First-principles data

Calculations on an N atom (in C9H17N2Zr; bonded to 2 C and Zr; one of 2 alike) of the adsorbed product of the step Si-H* + ZrCp(NMe2)3 → Si-Zr(C5H5)(NMe2)2* + HNMe2 on hydrogen-passivated Si(100)-2×1 surface with a single H on every dimer atom (coverage 0.85 × 10¹⁴ cm⁻²) with r²SCAN on r²SCAN+rVV10 geometries (remark: the product may have lower forms) yield a Bader charge of N (ground state) of -1.28 e, a Bader charge of N (with the core hole, counting its charge) of -1.20 e, an adsorbate's gain of Bader electrons with the core hole (which overstates the charge transfer) of 0.20 and a range of the initial-state N 1s shifts over the like atoms (highest less lowest) of 0.27 eV.

Calculations on an N vacancy near the interface of SiO2 on GaN(1-100) (1.7 Å into the GaN from interface 1, at a site bonded to 4 Ga) with r²SCAN (remark: one site in one model; includes a wider rearrangement of the stack; the same calculation in HSE06 missed its lab check) yield an effective correlation energy U (charge -1) of 1.21 eV.

With HSE, we obtain for one added water molecule (whole or as two hydroxyls) in amorphous In-Ga-Zn oxide (In:Ga:Zn = 1:1:2) (remark: a learned potential made the glass; not checked against measurements, and a related check on crystals missed) a standard deviation over sites beside voids of the energy as two hydroxyls less that as the whole molecule of 0.29 eV.

With r²SCAN, we obtain for an In atom (bonded to 5 O and 1 H; to 6 O without the defect; 2.01 Å from the defect) at an O vacancy holding one H (charge -1; as H on metal; the missing O was bonded to 2 In and 2 Ga; nearest metals Ga at 1.9 Å, In at 2.1 Å, In at 2.2 Å, Ga at 2.3 Å and Ga at 3.6 Å) in amorphous oxide of In and Ga in the atomic ratio 1:1 (remark: such values missed their lab check, which had only other elements; a learned potential made the glass; metals trap two of the electrons, and in HSE06 such forms are almost never as stable as charge +1) a quadrupole coupling C_Q of ¹¹⁵In of -189 MHz and a field-gradient asymmetry η of 0.82.